- InAlBAs₃ in #31: PBEsol polycrystalline shear modulus in the Voigt-Reuss-Hill approximation 44.01 GPa, Young's modulus (Voigt–Reuss–Hill average) 110.7 GPa, ν (Hill average) 0.258, empirically estimated Vickers hardness 6.645 GPa, longitudinal sound speed in the polycrystalline material 5.189 km/s
- Zr2TiS3Se3 in P3m1: rVV10 density 4.439 g cm⁻³, average nearest-neighbour interatomic distance 2.587 Å, a 3.689 Å, c 17.88 Å, mean Zr-site bond distance (CN = 6) 2.642 Å